Computed values

MgCdB4 (space group No. 47)
functional: r²SCAN
theoretical VBM–CBM gap: 0.00 eV

Mo2Co3Pt2Ni (space group No. 119)
functional: HSE06
theoretical VBM–CBM gap: 0.00 eV

KScBi2O6 (space group No. 146), ordered, space group R3, 50% unlike pairs
functional: PBEsol
theoretical VBM–CBM gap: 0.97 eV

WMn2Al (space group P4/mmm)
functional: LDA
theoretical VBM–CBM gap: 0.00 eV